LaN$_2$OTa (space group Fmmm, orthorhombic) / a search for surface states (r²SCAN) (remark: may differ on a face or cut of like energy; the crystal distorts in a learned potential) / calculated in-gap extent of unoccupied surface states below the bulk CBM 0.00 eV / calculated energy by which filled surface states extend into the bandgap 0.00 eV / calculated total in-gap energy width of surface states 0.00 eV
GaN$_2$Y (space group Pna2$_1$, orthorhombic) / a search for surface states (r²SCAN) (remark: may differ on a face or cut of like energy) / calculated in-gap extent of unoccupied surface states below the bulk CBM 0.22 eV / calculated energy by which filled surface states extend into the bandgap 0.16 eV / calculated total in-gap energy width of surface states 0.38 eV